Compound & Space group & Theory & Result \\
\hline
Sr2CuIn & Amm2 & r2SCAN & average QTAIM atomic volume of Sr 24.7 Å3; average QTAIM atomic volume of Cu 36.0 Å3; average QTAIM atomic volume of In 45.8 Å3 \\
SiSe2 & P-4m2 & r²SCAN+rVV10 & average QTAIM atomic volume of Si 8.8 Å3; average QTAIM atomic volume of Se 32.8 Å3 \\
AgNbO3 & R-3, rhombohedral & r2SCAN & average QTAIM atomic volume of Ag 17.9 Å3; average QTAIM atomic volume of Nb 9.4 Å3; average QTAIM atomic volume of O 13.4 Å3 \\
ordered Rb0.5Li0.5CeSe2 & Cmcm, orthorhombic & r²SCAN+rVV10 & average QTAIM atomic volume of Rb 28.4 Å3; average QTAIM atomic volume of Li 3.6 Å3; average QTAIM atomic volume of Ce 21.6 Å3; average QTAIM atomic volume of Se 39.7 Å3 \\
Sc4P2Se & R-3m & r2SCAN & average QTAIM atomic volume of Sc 15.1 Å3; average QTAIM atomic volume of P 28.4 Å3; average QTAIM atomic volume of Se 28.5 Å3 \\
Ta5Nb4Mo & P4/mmm, tetragonal & r2SCAN & average QTAIM atomic volume of Ta 18.1 Å3; average QTAIM atomic volume of Nb 17.1 Å3; average QTAIM atomic volume of Mo 18.3 Å3 \\
CuCrZrS4 & P2/m, monoclinic & r2SCAN & average QTAIM atomic volume of Cu 11.3 Å3; average QTAIM atomic volume of Cr 9.7 Å3; average QTAIM atomic volume of Zr 12.3 Å3; average QTAIM atomic volume of S 23.8 Å3 \\
Zr2Pd2GaSb & I-42d & r2SCAN & average QTAIM atomic volume of Zr 15.2 Å3; average QTAIM atomic volume of Pd 22.8 Å3; average QTAIM atomic volume of Ga 19.9 Å3; average QTAIM atomic volume of Sb 26.9 Å3 \\